Calculated properties

Task: estimate the r2SCAN meta-GGA result for InGaZnO$_4$ (R3m) containing 1.4×10²¹ cm⁻³ of I_O defects (2.78% of O sites) (Ga–Zn layer-segregated crystal, periodically repeated neutral dopant, site next to 1 Ga and 3 Zn, fixed undoped r2SCAN cell, no spin–orbit coupling) (remark: the same calculation in HSE06 missed its lab check).
Answer: theoretical E$_g$(charged) − E$_g$(neutral) for the undoped host with as many extra electrons in jellium -0.002 eV, increase in the optical gap ΔE$_g$,opt (undoped host, equal electron density in jellium) 1.355 eV, optical effective mass m*$_{opt}$ of the dopant-free host with as many extra electrons and a uniform neutralizing background 0.465 m_e and bare plasma frequency ω$_p$ of the dopant-free host with equally many electrons in jellium 2.01 eV

Task: estimate the r2SCAN meta-GGA result for beryllium-doped c-BN (F-43m) (Be on 1.56% of B sites, 1.3×10²¹ Be atoms per cm³) (periodic dopants in the neutral charge state, lattice vectors of the r2SCAN-relaxed undoped host, spin-orbit effects omitted) (remark: the same calculation in HSE06 missed its lab check).
Answer: theoretical energy gap change of the dopant-free host with an equal number of holes in a homogeneous neutralizing background 0.027 eV, conductivity effective mass of the undoped host with an equal hole concentration in jellium 0.704 m_e and unscreened free-carrier plasma energy of the dopant-free host under p-type jellium doping to the same carrier concentration 1.61 eV

Q: What does r2SCAN meta-GGA give for MgZnO$_2$ in space group Pmc2₁ doped to 1.3×10²¹ cm⁻³ with Hf on the Mg sublattice (6.25% of sites) (neutral dopants arranged periodically in an ordered alloy, fixed undoped r2SCAN cell, without spin-orbit interaction) (remark: the same calculation in HSE06 missed its lab check)?
A: The theoretical E$_g$(charged) − E$_g$(neutral) for the undoped host with as many extra electrons in jellium is -0.061 eV, the increase in the optical gap ΔE$_g$,opt (undoped host, equal electron density in jellium) is 1.540 eV, the optical effective mass m*$_{opt}$ of the dopant-free host with as many extra electrons and a uniform neutralizing background is 0.599 m_e and the bare plasma frequency ω$_p$ of the dopant-free host with equally many electrons in jellium is 2.47 eV.

Task: estimate the HSE06 on r²SCAN geometries result for silicon-doped c-BN (F-43m) (Si on 3.12% of B sites, 2.7×10²¹ Si atoms per cm³) (periodic dopants in the neutral charge state, lattice vectors of the r2SCAN-relaxed undoped host, spin-orbit effects omitted) (remark: this method missed its lab check).
Answer: theoretical E$_g$(charged) − E$_g$(neutral) for the undoped host with as many extra electrons in jellium -0.117 eV, optical effective mass m*$_{opt}$ of the dopant-free host with as many extra electrons and a uniform neutralizing background 0.420 m_e and bare plasma frequency ω$_p$ of the dopant-free host with equally many electrons in jellium 2.95 eV